HI in water, singlet by ωB97M-V/SMD//B3LYP-D4 with no outer waters -> minimum donor-atom IAO partial charge -0.08 e, most positive IAO partial charge among the hydrogen atoms 0.083 e
aqueous equilibrium C6H6O7²⁻ ⇌ C6H5O7³⁻ + H⁺, ligand, in any protonation state: citrate by LC-ωPBE-D3(BJ)/SMD//B3LYP-D4 with no outer waters and a literature proton hydration energy (remark: the same calculation in ωB97M-V/SMD missed its lab check; the method's mean absolute error on like measurements is 3.8 log units) -> acid ionization constant (pK_a) at 25 °C 14.4